First-principles data

| formula | method | remark | result |
|---|---|---|---|
| single Ag adatom on 1.5% biaxially tensile-strained Cu(110) | transition-state theory on RPBE with r²SCAN+rVV10's prefactor | not checked against measurements | adatom hop rate per path along the easy diffusion direction at 25 °C 2.4e+08 s⁻¹; adatom hop rate per path along the easy diffusion direction at 100 °C 1.4e+09 s⁻¹; adatom hop rate per path along the easy diffusion direction at 250 °C 1.1e+10 s⁻¹; adatom hop rate per path along the easy diffusion direction at 400 °C 3.3e+10 s⁻¹ |
| single manganese adatom on rhodium (111) subjected to 3% in-plane biaxial compression | transition-state theory on PBEsol | not checked against measurements | adatom hop rate per path along the easy diffusion direction at 25 °C 2.7e+10 s⁻¹; adatom hop rate per path along the easy diffusion direction at 100 °C 6.5e+10 s⁻¹ |
| Ga monomer on Ru(0001) | transition-state theory on PBEsol with r²SCAN+rVV10's prefactor | the same calculation in r2SCAN+rVV10 missed its lab check on barriers | adatom hop rate per path along the easy diffusion direction at 25 °C 6e+09 s⁻¹; adatom hop rate per path along the easy diffusion direction at 100 °C 2e+10 s⁻¹; adatom hop rate per path along the easy diffusion direction at 250 °C 7.7e+10 s⁻¹ |